PBEsol gives ordered Sc₀.₈Al₀.₂N in C2/m an isotropic shear modulus μ (Hill approximation) of 158.5 GPa, a polycrystalline Young's modulus (Hill) of 382.3 GPa, a VRH Poisson's ratio of 0.206, a polycrystalline longitudinal sound velocity of 9.966 km/s, a polycrystalline transverse sound velocity of 6.062 km/s and a Debye temperature (elastic) of 905.9 K. PBE predicts that ordered Al₀.₂₅Ga₀.₇₅Sb₀.₅As₀.₅ in Fmm2 (remark: doubtful) has an isotropic shear modulus μ (Hill approximation) of 26.35 GPa, a polycrystalline Young's modulus (Hill) of 67.15 GPa, a VRH Poisson's ratio of 0.274, an empirically estimated Vickers hardness of 3.979 GPa, a polycrystalline longitudinal sound velocity of 4.171 km/s and a polycrystalline transverse sound velocity of 2.326 km/s. MACE-MPA-0 (machine-learned potential) predicts that Cd2Ni5Zn5 in P-3m1 has an isotropic shear modulus μ (Hill approximation) of 42.34 GPa, a polycrystalline Young's modulus (Hill) of 111.1 GPa, a c11 of 158.4 GPa, a c12 of 75.99 GPa, a c13 of 62.29 GPa and a c33 of 169.2 GPa. PBE gives Sc₄AlInN₆ in Cmmm an isotropic shear modulus μ (Hill approximation) of 137.0 GPa, a polycrystalline Young's modulus (Hill) of 332.5 GPa and a max. Γ phonon freq. (computed cell) of 602.6 cm⁻¹. MACE-MPA-0 (machine-learned potential) predicts that CdO in Fm-3m has an isotropic shear modulus μ (Hill approximation) of 42.13 GPa, a polycrystalline Young's modulus (Hill) of 113.4 GPa, a c11 of 179.0 GPa, a c12 of 94.86 GPa, a c44 of 42.18 GPa and a VRH Poisson's ratio of 0.346. MACE-MPA-0 (machine-learned potential) predicts that RuCoPdNiSi8 in Cm has an isotropic shear modulus μ (Hill approximation) of 28.85 GPa, a polycrystalline Young's modulus (Hill) of 81.66 GPa, a max. Γ phonon freq. (computed cell) of 348.9 cm⁻¹, a VRH Poisson's ratio of 0.415, a polycrystalline longitudinal sound velocity of 6.136 km/s and a polycrystalline transverse sound velocity of 2.337 km/s. LDA predicts that ordered Si₀.₁₂₅Ge₀.₈₇₅ in P-43m has an isotropic shear modulus μ (Hill approximation) of 56.34 GPa, a polycrystalline Young's modulus (Hill) of 135.5 GPa, a ΔE_mix vs. Fd-3m Si and Fd-3m Ge of 6.034 meV per atom, a VRH Poisson's ratio of 0.203, an empirically estimated Vickers hardness of 8.507 GPa and a polycrystalline longitudinal sound velocity of 5.402 km/s. PET-OMat-S (machine-learned potential) gives V₆As₅P in P-62m an isotropic shear modulus μ (Hill approximation) of 88.63 GPa, a polycrystalline Young's modulus (Hill) of 220.9 GPa, a max. Γ phonon freq. (computed cell) of 354.7 cm⁻¹ and an alloy formation enthalpy from the P63/mmc parent compounds VP and VAs of 2.055 meV per atom.